formula & system & theory & remark & Bader charge of the reacting Si atom at the transition state [e] & Bader charge of the reacting O atom at the transition state [e] & Bader charge of the reacting S atom at the transition state [e] & Bader charge of the reacting H atom at the transition state [e] \\
\hline
methylated a-SiO2 (SiOCH model) with 2.8 Si-CH3 and 1.4 OH per nm² & reaction OH* + ethanedithiol → C2H5S2* + H2O (ethanedithiol = 1,2-ethanedithiol), cell footprint 1.45 nm² & r2SCAN+rVV10 & one patch of a glass that a learned potential made; the slab may have a lower form & 3.28 & -1.35 & -0.57 & 0.54 \\